Calculated properties

Formula & Space group & Case & Method & Remark & Result \\
\hline
Ti3InN & Cmmm & B incorporated on the N sublattice, on 1 of 6 sublattice sites & r2SCAN+SOC & - & density of electronic states g(E) within roughly 0.4 eV on either side of the Fermi level 0.637 states/eV per atom \\
Co4Pd4PtNi4 & I4/m & - & DFT (PBEsol) & - & magnetization M 0.9 Bohr magnetons per atom \\
PtGeTe & P213 & neutral Te vacancy defect, supercell size: 24 atoms, reference: pure elements & DFT (PBEsol) & - & ΔE_f 2.5 eV \\
Zr3NbS8 & R-3m & neutral S vacancy (next to 3 Zr), 24-atom cell & GFN1-xTB (tight binding) & - & density of electronic states g(E) within roughly 0.4 eV on either side of the Fermi level 1.002 states/eV per atom \\
Zr2Se3Te & Cc & - & rev-vdW-DF2 & - & formation energy from the elements -1.2 eV atom⁻¹ \\
Cu2Bi2O2SSe & P4mm & sheet, 2 layers & DFT-LDA & doubtful & work function 6.1 eV \\
BiTe2 & C2/m & neutral Bi-on-Te antisite (site 4 of 4), 36-atom cell, Te-rich & r2SCAN+D3(BJ) & - & ΔE_f 1.1 eV \\
W5Mo4 & - & (100) film, about 9 Å thick, with Ta for the outermost W & HSEsol+SOC & doubtful & density of electronic states g(E) within roughly 0.2 eV on either side of the Fermi level 0.563 states/eV per atom \\
Mg2Zn3S3Te2 & R3m & (11-20) facet, t_film = 8.2 Å & DFT (PBEsol) & - & γ_surf 0.4 J/m2 \\
Sr4TiCoO8 & Cmmm & neutral Sr vacancy defect (site 2 of 2), 28-atom host supercell & r2SCAN+rVV10 & - & net magnetic moment of the simulation cell (spin only) 4 μB; highest spin moment of any atom 1.284 μB \\
In2MnZr2Se6 & C2/m & - & DFT (PBEsol) & - & volume 25 A^3/atom \\
CaYPt2 & Fm-3m & Au incorporated on the Pt sublattice, on 1 of 16 sublattice sites & DFT (PBEsol) & doubtful & energy of substitution 0.5 eV \\
Rh2NiGa3 & P4/mmm & Sn incorporated on the Ga sublattice (14-fold site), on 1 of 12 sublattice sites & r2SCAN meta-GGA & - & energy of substitution 1.1 eV \\
15R-ZnS & R3m & Br substituting for S (site 1 of 5), 1 in 15 & r2SCAN meta-GGA & - & length of lattice vector a 3.846 Å; c lattice constant 47.37 Å; average of the 4 shortest interatomic distances from the doping site 2.654 Å; relative change in mean atomic volume 3.312 % \\
bridgmanite (MgSiO3) & - & Bi incorporated on the Mg sublattice, on 1 of 8 sublattice sites & DFT-LDA & - & net magnetic moment of the simulation cell (spin only) 0.945 μB; highest spin moment of any atom 0.520 μB \\
Pb5Se2Te3 & I4/mmm & (100) facet, t_film = 8.9 Å & r2SCAN meta-GGA & - & γ_surf 0.2 J/m2 \\
In8As3Sb5 & P-1 & - & DFT (PBEsol) & - & length of lattice vector a 4.125 Å; b-axis lattice constant 9.322 Å; c lattice constant 11.08 Å \\
Sc2BiSe & R3m & neutral Se vacancy defect, 28-atom host supercell & r2SCAN meta-GGA & - & mean outward NN displacement Δr around the defect 0.032 Å; maximum host-atom displacement 0.084 Å \\
CsPbBiCl6 & P312 & neutral interstitial Cl, supercell size: 27 atoms, reference: pure elements & PET-OMat-S (machine-learned potential) & - & ΔE_f -0.1 eV \\
Pb3Sn2S5 & C2/m & (010) facet, t_film = 8.2 Å & r2SCAN meta-GGA & - & CBM depth below vacuum 3.3 eV \\
CuFeSb & - & (100)-oriented film, thickness: approx. 8 Å & DFT (PBEsol) & - & length of lattice vector a 3.846 Å; b-axis lattice constant 6.200 Å; average nearest-neighbor distance ⟨d_NN⟩ 2.510 Å; geometric thickness (center to center of the outermost atoms) 6.183 Å \\
Pd14ZnAs & Amm2 & neutral Zn-on-Pd antisite (site 1 of 7), 32-atom cell & OFR2 & - & density of electronic states g(E) within roughly 0.4 eV on either side of the Fermi level 1.042 states/eV per atom \\
La2Te5 & P21/m & Cl incorporated on the Te sublattice (site 5 of 5), on 1 of 20 sublattice sites & HSE06+D3(BJ) & - & density of electronic states g(E) within roughly 0.4 eV on either side of the Fermi level 0.201 states/eV per atom \\
Tl6Cd2BiSb & Pm & - & DFT (PBEsol) & - & density of electronic states g(E) within roughly 0.4 eV on either side of the Fermi level 0.474 states/eV per atom; frequency of the highest optical mode at Γ in the computed cell 87.78 cm-1 \\